trirutile VTa2O6 | r2SCAN | theoretical Kane energy EP of the lowest direct interband transition: 0.00 eV
TaCd2N3 (Cmc21) | r2SCAN | theoretical Kane energy EP of the lowest direct interband transition: 0.03 eV | theoretical optical absorption edge minus bandgap: 0.76 eV
UAgS3 (Pnma) | r2SCAN | theoretical Kane energy EP of the lowest direct interband transition: 0.14 eV
WIn2O4 (P-3m1) | r2SCAN | theoretical Kane energy EP of the lowest direct interband transition: 2.06 eV